Computed values

Crystal  System  Functional  Remark  Adsorption energy before reaction (negative if bound) [eV]  Reaction energy (from the separated reactants to the product) [eV]
(111)-oriented silver with a clean surface  etch step HCl(g) → Cl (on 3 Ag) + H (on 3 Ag) (HCl breaking its H-Cl bond), 1.15 nm² cell  RPBE//r2SCAN+rVV10  not checked against measurements  0.09  0.00